Computed values

Within rev-vdW-DF2, adsorbed Al(CH3)3Cl on Rh(100) is found to have a shortest bond from adsorbate C to surface Rh of 2.09 Å, a shortest bond from adsorbate Cl to surface Rh of 2.46 Å, a longest Al-C bond length within the adsorbate of 2.47 Å and a Al-Cl bond length within the adsorbate of 2.26 Å.